First-principles data

According to DFT (r2SCAN), BaV$_{2}$TeO$_{8}$ (C2/m) has a formation energy from the elements of -2.34 eV per atom. At the DFT (r2SCAN) level, Ca$_{3}$Ni$_{8}$Pt (R-3m) shows a closest Ni–Ni contact distance of 2.38 Å, a Ni–Pt nearest-neighbor distance of 2.62 Å and a Ca–Ni nearest-neighbor distance of 2.87 Å. According to r2SCAN+rVV10, C$_{10}$H$_{8}$CdN$_{2}$O$_{2}$S$_{2}$ (P2$_{1}$/c) has a N 2p orbital occupancy per atom of 2.2, a normalized first moment of the occupied N 2p projected density of states about the VBM of -7.11 eV, a H 1s orbital occupancy per atom of 0.6, a normalized first moment of the occupied H 1s projected density of states about the VBM of -6.66 eV, a Cd 4d orbital occupancy per atom of 10 and a normalized first moment of the occupied Cd 4d projected density of states about the VBM of -7.60 eV. At the DFT (r2SCAN) level, YPtCuSi$_{2}$ (I-4m2) shows a width of the hyperbolic region of 0.00 eV and an average interband ε₂ between 800 and 2500 nm of 24.